First-principles data

Q: What does DFT (r2SCAN) give for a self-trapped hole in wurtzite-derived Mg2SbN3 (space group Cmc21)?
A: The EST is 0.06 eV, the level energy relative to the VBM (E − E_VBM) is 0.51 eV and the lattice distortion energy is 0.45 eV.

Q: What does r2SCAN with HSE06 band edges give for substitutional P on the Si site in Tb3CuSiSe7 (space group P63, hexagonal) (remark: 4f levels left out)?
A: The (+1/0) donor level above the valence band is 1.63 eV, the (+1/0) donor level below the conduction band is 0.72 eV, the (0/−1) acceptor level above the valence band is 1.70 eV and the (0/−1) acceptor level below the conduction band is 0.66 eV.

Q: What does r2SCAN+U give for BaNi2(AsO4)2 (01-12) (space group R-3, rhombohedral) (O termination above Ni)?
A: The on-site magnetic moment μ of the outermost Ni atoms is 1.64 Bohr magnetons.

Task: estimate the hybrid DFT (HSE06) result for β-Cu2V2O7 (011) (O termination above O and 3 O, from the bulk band edges).
Answer: electron affinity (EA) 5.43 eV

Task: estimate the r2SCAN+rVV10 with HSE06 band edges result for substitutional Al on the Mg site in ordered Mg0.5Cd0.5Te (space group R3m, rhombohedral) (at the allowed chemical potentials that minimize its formation energy).
Answer: ΔHf (EF = E_VBM + Eg/2) 0.05 eV

Task: estimate the DFT (r2SCAN) result for the (001) surface of Ir2Zn2B (space group Cmcm) (ending in Ir2ZnB over Zn).
Answer: workfunction 4.84 eV

Q: What does DFT (r2SCAN) give for Ti3Zn3N (100) (space group Fd-3m, cubic) (half a layer of Ti termination above Ti)?
A: The mean surface energy γ is 2.23 J/m² and the isotropic part of the mean tensile surface stress is 0.2 N/m.

Task: estimate the r2SCAN+rVV10 result for the (20-1) surface of monoclinic GeAs (space group C2/m) (ending in As over 2 As, from the bulk band edges).
Answer: electron affinity (EA) 4.13 eV

Task: estimate the DFT (r2SCAN) result for BaCa2(CO3)2F2 (110) (space group Cmcm, orthorhombic) (O termination above C, from the bulk band edges).
Answer: electron affinity (EA) 0.62 eV

Task: estimate the hybrid DFT (HSE06) result for Nb on Ga's site in beta-Ga2O3 (space group C2/m) (site 4i at 0.34 0 0.19) (remark: further charges may be stable).
Answer: ZPL for capture of a valence-band hole (initial charge state +1) 2.82 eV, relaxation energy E_rel (hole capture, initial charge +1) 1.02 eV, average phonon energy for hole capture in charge state +1 75 meV, lower bound on the HR factor for hole capture at charge +1 13.6, ΔEb (classical, nonradiative hole capture, q = +1) 0.79 eV and peak emission energy Eem for hole capture at charge +1 (if radiative) 1.80 eV

Q: What does r2SCAN with HSE06 band edges give for substitutional Pb on the Ga site in ZnInGaO4 (space group R3m, rhombohedral) (at the allowed chemical potentials that minimize its formation energy) (remark: further charges may be stable)?
A: The energy of formation for net charge -1 with the electron chemical potential at the VBM is 4.65 eV.

Q: What does r2SCAN with HSE06 band edges give for Cl on S's site in Y2OS2 (space group P21/c) (site 4e at 0.18 0.63 0.58, in the growth that favours it most)?
A: The ΔHf (EF = E_VBM + Eg/2) is -0.51 eV.